With LDA on PBEsol geometries, we obtain for randomly placed Co atoms on Si sites in CoSi (P213) (3.1 per 100 lattice sites, or 6% of the Si sites, begun with parallel moments) a density of states at the Fermi level of 0.57 states/(eV atom).
Calculations on one impact of a neutral 25 eV Kr atom on p(2×2)-reconstructed Si(100) (initially bare, buckled dimers) after an uptake of 10.2 Cl atoms nm⁻² (0° incidence (along the normal), aimed 0.1 Å from the top Si atom, passing an Cl 1.0 Å above the top at 1.85 Å and an Si at the top at 0.10 Å, slab temperature 0 K, depths from the uppermost host atom, positive into the slab) with r2SCAN molecular dynamics (remark: one trajectory, not a mean) yield a projectile depth d(t = 77.1 fs) of -1.20 Å, a projectile depth d(t = 119.1 fs) of -1.33 Å, a projectile depth d(t = 245.1 fs) of -1.95 Å, a projectile depth d(t = 371.1 fs) of -2.65 Å, a projectile depth d(t = 497.1 fs) of -3.92 Å and a projectile depth d(t = 623.1 fs) of -5.36 Å.
Calculations on technetium substituting for indium (Tc_In) in bixbyite indium oxide (Ia-3, no. 206) (on In bonded to 6 O at 2.19 Å on average, magnetization 1 μB per cell at charge +3 and 2 μB per cell at charge +2) with HISS yield a configuration coordinate displacement ΔQ for the +3/+2 transition of 2.43 amu^½ Å and a largest atomic displacement between the +3 and +2 charge states of 0.19 Å.
With DD-PBE0 on HSE06 geometries, we obtain for the fluorine–tungsten complex (F_i–W_In) in IGZO (P2/m, no. 10) (Ga and Zn ordered in rows, charge +1, spin 1/2, on the In site with 6 O at a mean 2.19 Å, about Cs symmetry, nucleus: W with 6 O at 1.74 to 2.08 Å, part of the defect and with the most spin) (remark: transition-metal guests' couplings missed their lab check; sensitive to the k-mesh; the orbital term is left out, and may be large; the isotropic part lacks core polarization) an axial part b of the tungsten-183 hyperfine interaction (A∥ = a_iso + 2b) of -34.3 MHz.
Calculations on the vacancy–nitrogen complex (V_O–N_O) in rhombohedral lanthanum aluminate (most stable configuration of each charge state) with DD-r2SCAN (remark: not checked against measurements) yield a (0/−1) thermodynamic transition level above the valence band edge of 4.67 eV.
With rev-vdW-DF2, we obtain for outward diffusion of S at the Si-terminated TaSi2(10-12) surface (1.0 S atoms/nm², from its most stable site up to 2.15 Å deep to that on the surface) (remark: not checked against measurements; a host atom moved far off its site; metastable, as a structure with a displaced host atom lies over 1 eV lower; a lower route may have been missed) an overall activation energy (no ZPE) of 0.52 eV, a ZPE(TS) − ZPE(IS) of -0.02 eV and a frequency factor at 300 °C of 5.8e+12 s⁻¹.
Calculations on an O atom (in C8H20HfO4; bonded to C and Hf; one of 3 alike) of reacted Hf(OEt)4 (split into C6H15HfO3 (on O) and C2H5O (on Si)) on amorphous SiO2 with 4.1 OH per nm² (coverage 0.34 per nm²) with HSE06 ΔSCF on r2SCAN+rVV10 geometries (remark: not checked against measurements; one small patch, and a learned potential made the glass; the surface is metastable, as it has a lower form; other products may be lower) yield a core-level O 1s binding-energy shift (relative to O bonded to C and Hf in gaseous Hf(OEt)4, a mean over 4 such atoms) of -0.36 eV.
With HISS, we obtain for the silicon–magnesium complex (Si_C–Mg_Si) in 4H-silicon carbide (P6_3mc, no. 186) (C k site and Si k site, total magnetization 1 μB at defect charge +1 and 0 μB at 0, relaxed to a metastable local minimum at charge +1) (remark: one charge is never the lowest (negative U); this method missed its lab check) a (+1/0) thermodynamic transition level above the valence band edge of 0.62 eV and a (+1/0) thermodynamic transition level below the conduction band edge of 3.06 eV.
With PBEsol, we obtain for isolated Ni_ad on pseudomorphic Ni_2ML/Ru(0001) (remark: the added element's arrangement is assumed) a distance to the closest Ni atom at the transition state for the easiest surface hop of 2.18 Å, a height above the topmost atom of the clean surface at the saddle point of the lowest-barrier hop of 0.13 Å, a net Bader charge at the saddle point of the lowest-energy hopping path of -0.10 e and an abs(ms) of the adatom from Hirshfeld partitioning, saddle point of the lowest-barrier hop of 0.70 Bohr magnetons.
Calculations on one impact of a neutral 50 eV Ar atom on Mo(110) surface with θ_O = 0.5 ML in threefold hollow sites and (2×1) order (incident along the normal, on a line that passes 0.97 Å from Mo 0.1 Å below the top and 1.70 Å from Mo at the top, slab at 0 K, depths below the host's highest atom, negative above it) with r2SCAN molecular dynamics (remark: one trajectory, not a mean) yield a projectile depth d(t = 23 fs) of -0.78 Å, a projectile depth d(t = 32.4 fs) of -0.39 Å, a projectile depth d(t = 60 fs) of -0.99 Å, a projectile depth d(t = 73.2 fs) of -1.57 Å, a projectile depth d(t = 86.1 fs) of -2.18 Å and a projectile depth d(t = 111.7 fs) of -3.41 Å.
With r2SCAN on HSE06 geometries, we obtain for Ca on Hf's site next to N on O's site in monoclinic HfO2 (P21/c) (charge +2, spin 1/2, on the O site with 3 Hf at a mean 2.08 Å, about C1 symmetry, nucleus: O with 1 N at 1.36 Å, 2 Hf at 2.12 to 2.40 Å and 1 Ca at 2.29 Å, 1.36 Å from the atom with the most spin) (remark: in a test radical the isotropic part was over 25% off the all-electron value) a ¹⁷O Fermi contact term of -21.0 MHz and a ¹⁷O dipolar hyperfine coupling T (A∥ = a_iso + 2T) of -22.5 MHz.
Calculations on the etch step (*Ge)(*GeH)2Ge(NH2) + HF(g) → (*Ge)(*GeH)GeF(NH2) + *GeH2 (HF breaking the Ge-Ge chain bond) on H-terminated Ge(110) (one H per surface Ge atom) (1.36 nm² supercell) with r2SCAN+rVV10 (remark: its k-points omit Γ, so the gap may be too wide) yield an E_HOMO (slab, before reaction, vs. vacuum) of -5.06 eV and an E_LUMO (slab, before reaction, vs. vacuum) of -2.93 eV.
Calculations on an O atom (bonded to 1 H at 0.97 Å and 2 Hf at 2.24 to 2.31 Å; bonded to the added H; 0.3 Å into the amorphous HfO2 from the interface) at an O vacancy with added 2 H (charge +4; 0.5 Å into the amorphous InGaZn4O7 from the interface) in a stack of amorphous HfO2 on amorphous InGaZn4O7 with HSE06 ΔSCF (remark: atoms' shifts narrowly missed their lab check; one small model of the interface; includes a wider rearrangement of the stack; an unsure alignment; atoms move off their sites; the passivant doesn't stay bonded at the defect; the defect has rebonded away from its first site) yield an O 1s BE shift vs. the same atom without the defect of 2.26 eV.
Calculations on the vacancy–beryllium complex (V_N–Be_B) in hexagonal boron nitride (at the measured lattice, charge +1, spin 1/2, about Cs symmetry, nucleus: Be with 3 N at 1.56 to 1.92 Å, part of the defect, 3.0 Å from the atom with the most spin) with HSE06 (remark: this charge is never the stable one; the sign means little, as η is near 1) yield a CQ(⁹Be) of -2.31 MHz and an EFG asymmetry parameter η of 0.99.
With optB88-vdW//rev-vdW-DF2, we obtain for atomic Ru adsorbed on Al/Ru-terminated RuAl(110) (remark: the same calculation in rev-vdW-DF2 missed its lab check) a formation energy relative to the Ru bulk phase of 1.46 eV.
Calculations on an unsupported (100) nanosheet comprising 6 cationic layers of orthorhombic Pca21-ZrO2 (indium substituted for zirconium in the outermost cation layer, 2 In and 1 oxygen vacancy per 51 Å² (1×2) cell, bare surfaces, polar axis along c) with r2SCAN+rVV10 (remark: not checked against measurements; the doped film is only metastable) yield a layer-resolved mean bond-vector change on doping, cation layer 1 from the dopant side of 0.51 Å, a layer-resolved mean bond-vector change on doping, cation layer 2 from the dopant side of 0.15 Å, a layer-resolved mean bond-vector change on doping, cation layer 3 from the dopant side of 0.04 Å, a layer-resolved mean bond-vector change on doping, cation layer 4 from the dopant side of 0.01 Å, a layer-resolved mean bond-vector change on doping, cation layer 5 from the dopant side of 0.01 Å and a layer-resolved mean bond-vector change on doping, cation layer 6 from the dopant side of 0.01 Å.
Calculations on the yttrium–strontium complex (Y_La–Sr_La) in A-type lanthanum oxide (charge -1, atom: Y with 7 O at 2.22 to 2.76 Å, part of the defect) with PBEsol ΔSCF on r2SCAN geometries (remark: such values missed their lab check, which had only other elements) yield an Y 3d XPS chemical shift vs. Y on the La site (q = 0) of -0.16 eV.
Calculations on the reaction CO* → C* + O* on Ru/Si-terminated CsCl-type RuSi(110) precovered with 6.2 CO per nm² (0.97 nm² surface supercell) with optB88-vdW//rev-vdW-DF2 (remark: the same calculation in rev-vdW-DF2 missed its lab check on clean surfaces' barriers; the surface itself rearranges) yield an Ea from the adsorbed reactant of 2.25 eV, an activation barrier for the back reaction starting from separately adsorbed products of 1.80 eV, a transition-state level on the energy profile, with the gas-phase reactant as zero of 0.92 eV and a change in transition-state energy from the clean surface, with both energies relative to the gas of -0.14 eV.
Calculations on the boron–aluminum complex (B_Mg–Al_Mg) in magnesium oxide (Fm-3m, no. 225) (charge +2, Cs symmetry, local vibrational mode: the 3rd highest of 4, mostly of atoms other than the defect's B and Al) with PBEsol at r2SCAN's lattice (remark: its lab check passed, but had no case like this) yield an ω_harm (78-site cell, 1 k-point) of 842 cm⁻¹.
With HSE06-D3(BJ)//r2SCAN+rVV10, we obtain for the etch step (*N)SiF3 + CH3F(g) → *N(CH3) + SiF4(g) (CH3F breaking the last Si-N back bond; once the site has reacted with 2 HF) on a-Si3N4 (4.3 F nm⁻², 4.3 NH nm⁻²) (initial coordination shell of the reacting Si: 3 F at 1.57, 1.58 and 1.58 Å plus 1 N at 1.67 Å, scissile bond 1.67 Å, supercell area 1.16 nm²) (remark: one patch of a glass that a learned potential made; one site of one small amorphous model; the surface is metastable, as it has a lower form) a calculated Eg of the thin slab before reaction, surface states included of 5.08 eV, an E_HOMO (slab, before reaction, vs. vacuum) of -6.86 eV, an E_LUMO (slab, before reaction, vs. vacuum) of -1.79 eV and a calculated Eg of the thin slab at the TS, surface states included of 1.78 eV.
With ωB97X-D3(BJ), we obtain for the gas-phase abstraction Cu(P(CH3)3)(acac) + O → Cu(CH3C(O)CHC(CH2)O)(P(CH3)3) + OH (acac: acetylacetonate) a Hirshfeld stockholder charge on the first product's copper atom of 0.28 e, a length of the newly formed O–H bond in the second product of 0.98 Å, an O–H Mayer bond order in the second product (new bond) of 0.99 and a charge on the oxygen centre in the second product by Hirshfeld partitioning of -0.17 e.
Calculations on the yttrium–carbon complex (Y_Al–C_O) in sapphire (alumina) (charge 0, spin 1, about C1 symmetry, nucleus: Al with 5 O at 1.84 to 2.02 Å and 1 C at 2.10 Å, 2.1 Å from the atom with the most spin) with r2SCAN on HSE06 geometries yield a ²⁷Al quadrupolar coupling constant of -3.99 MHz and a site spin magnetisation (Voronoi-cell integration) of 0.053 electrons.
With RPBE-D3(0) on r2SCAN+rVV10 geometries, we obtain for one Br atom on free-standing graphene with a divacancy whose 4 rim atoms are replaced by O (remark: r2SCAN+rVV10 missed the one such barrier measured; bonds of the sheet break open; the atom probably desorbs more easily than it passes; partly strain, at r2SCAN+rVV10's lattice constant) an activation energy for crossing the sheet from the site where it lands of 3.32 eV.
With r2SCAN on HSE06 geometries, we obtain for S on N's site next to a vacancy of N in wurtzite AlN (P63mc) (charge -1, spin 1/2, about C1 symmetry, nucleus: Al with 4 N at 1.86 to 1.90 Å, 6.07 Å from the atom with the most spin) (remark: the isotropic part lacks core polarization) an a_iso(²⁷Al) of 24.9 MHz and a ²⁷Al anisotropic hyperfine constant b (A∥ = a + 2b) of 1.64 MHz.
Calculations on polar orthorhombic (Pca21) Hf0.5Zr0.5O2 with Lu on 6.25% of the cation sites and compensating vacancies on 1.56% of the O sites (on a (111) polar-phase template at -2% epitaxial strain, in its own energetically favored orientation, one Hf15Zr15Lu2O63 quasirandom configuration) with r2SCAN+rVV10 (remark: not checked against measurements) yield an energy relative to the polar orthorhombic Pca2_1 film of -0.7 meV per formula unit.
Calculations on the phosphorus–phosphorus complex (P_In–P_In) in cubic indium phosphide (F-43m, no. 216) (defect charge +1, electron spin 1/2, point symmetry ~C1) with DD-PBE0 on HSE06 geometries (remark: this charge is never the stable one) yield a combined contribution of all indium atoms to the net spin magnetisation of 0.18 electrons and a combined contribution of all phosphorus atoms to the net spin magnetisation of 0.82 electrons.
With r2SCAN + T-matrix, we obtain for potassium substituting for gallium (K_Ga) in wurtzite gallium nitride (defect charge of -2) (remark: not checked against measurements; the defect's scattering is probably a little low; a charged defect's resonance can depend on the cell's size) a lowest resonance frequency in phonon scattering from the phase shifts, including broad resonances of 2.7 THz.
With RPBE+D4, we obtain for Co-site Mo at the Si-terminated CoSi2(111)–BLG coincidence interface (solute density one per 1.10 nm², 3:7 coincidence cell, 10.9° rotation, graphene strained by 0.1% and 0.1%) (remark: not checked against measurements; an idealized interface, with no sites tried inside the graphene; a lower, rearranged form isn't counted) a segregation energy from its most stable form, off the lattice sites beside an empty Co site, in bulk CoSi2 (negative if bound) (most stable site) of -1.12 eV.
With r2SCAN+rVV10, we obtain for perovskite CaTiO3:Ce (1 Ce_Ti per 8 f.u.) (zero stress, P1, pseudocubic a ≤ b ≤ c) (remark: not checked against measurements; the cell is polar, so this may be a frozen ferroelectric's response; includes local shifts around the defects) a P_ionic from formal oxidation states of 13.3 μC/cm2.
With LAK on r2SCAN geometries, we obtain for an O atom (bonded to 4 Zn; 3.24 Å from the defect) at an O vacancy holding one H (charge +1; as H on metal; the missing O was bonded to 1 In and 3 Zn; nearest metals In at 1.8 Å, Zn at 2.1 Å, Zn at 2.3 Å, Zn at 3.1 Å and Zn at 3.3 Å) in amorphous InZnO_x (In/Zn = 1/1) (remark: such values missed their lab check; a learned potential made the glass; includes a lasting rearrangement of the glass) a ¹⁷O C_Q of 2.09 MHz.
Calculations on an H atom (of a hydroxyl; nearest O at 0.972 and 2.58 Å; its O has In at 2.16 Å (which has 5 O), In at 2.29 Å (6 O), In at 2.46 Å (6 O)) at interstitial H (charge +1; as a hydroxyl; nearest metals In at 2.7 Å, In at 2.7 Å, In at 2.7 Å, In at 3.2 Å and In at 3.2 Å) in amorphous In-Ga-Zn oxide (In:Ga:Zn = 10:1:1) with HSE06 on r2SCAN geometries (remark: such values missed their lab check, which had only other elements; a learned potential made the glass; the structure isn't a minimum in HSE06) yield a nuclear quadrupole coupling constant C_Q of ²H of 0.286 MHz and an EFG asymmetry parameter η of 0.02.
With HSE06 on r2SCAN geometries, we obtain for an O atom (bonded to 2 In and 1 Ga; to 3 In and 1 Ga without the defect; 3.72 Å from the defect) at an O vacancy (charge +2; the missing O was bonded to 3 In and 1 Ga; nearest metals In at 2.0 Å, In at 2.1 Å, Ga at 2.3 Å, In at 2.5 Å and Ga at 3.3 Å) in amorphous In-Ga oxide (In:Ga = 1:1) (remark: such values missed their lab check; a learned potential made the glass) a ¹⁷O C_Q of 6.05 MHz.